Within r2SCAN+rVV10, O-deficient t-ZrO2 (P42/nmc) with 1.56% of O sites vacant and uncompensated (constrained to polar-phase (001) (ε_biaxial = +2%), own most stable orientation, Zr32O63 per cell) (remark: the tetragonal cell is distorted, and is tetragonal only on average) is found to have an effective coordination number of Zr of 6.4, a mean bond length of Zr of 2.133 Å, an effective coordination number of O of 3.3 and a mean bond length of O of 2.136 Å.
Within r2SCAN+rVV10, non-polar orthorhombic (Pbcn) HfO2 with Zr on 75% of the cation sites, with the dopants filling adjacent cation planes in turn, normal to the polar phase's b axis (stress-free, Zr24Hf8O64 cell) is found to have an effective coordination number of Zr of 5.8, a mean bond length of Zr of 2.097 Å, an effective coordination number of Hf of 5.8, a mean bond length of Hf of 2.079 Å, an effective coordination number of O of 2.9 and a mean bond length of O of 2.092 Å.